Calculated properties

Hf2CrMn3 (R-3m), +0.75% uniaxial strain along [1-100] | r2SCAN meta-GGA (remark: doubtful) | mean transverse strain: -0.083 %
Nb$_4$Au (I4/m) | r2SCAN+SOC | volume: 17.9 Å³/atom